Computed values

Formula & Space group & Theory & Remark & Mixing energy relative to Cu$_2$ZnZrSe$_4$ and Ag$_2$ZnZrSe$_4$ in the Fmm2 structure [meV atom⁻¹] \\
\hline
CuAgZnZrSe$_4$ & C2, no. 5 & MN15 & doubtful: it includes the strain energy of another functional's geometry & -0.759 \\